{"formula": "clean RuAl(110)", "case": "Si atom (bonded to 2 F, and to 2 Ru of the surface) of intact adsorbed SiF2, coverage 1.00 × 10¹⁴ cm⁻²", "xc": "r²SCAN+rVV10", "r(Si-F) [Å]": 1.61, "adsorbate–substrate bond distance d(Si–Ru) [Å]": 2.36, "height above the topmost non-hydrogen atom of the adsorbate-free surface [Å]": 1.9}
{"formula": "F/Si(100)-(2×1) (1 ML, one F per dimer atom)", "case": "surface Si atom (bonded to F and 3 Si, and to N of the adsorbate; 1.3 Å below the adsorbate-free surface's top heavy atom) beside intact adsorbed HNMe2, coverage 0.85 × 10¹⁴ cm⁻²", "xc": "r²SCAN+rVV10", "r(Si-F) [Å]": 1.64, "lower end of the Si–Si bond-length range [Å]": 2.40, "maximum Si–Si bond length [Å]": 2.51, "length of the Si-N bond to the adsorbed species [Å]": 2.06}
{"formula": "amorphous SiO2 with 4.1 F per nm²", "case": "surface Si atom (bonded to F and 2 O, and to C of the adsorbate; 1.2 Å below the adsorbate-free surface's top heavy atom) beside reacted AlMe2Cl (split into CH3AlCl (on O) and CH3 (on Si)), coverage 0.69 per nm²", "xc": "r²SCAN+rVV10", "remark": "one small patch, and a learned potential made the glass; the surface is metastable, as it has a lower form; other products may be lower", "r(Si-F) [Å]": 1.61, "smallest bond length d(Si–O) [Å]": 1.62, "Si-O bond length (max) [Å]": 1.63, "length of the Si-C bond to the adsorbed species [Å]": 1.82}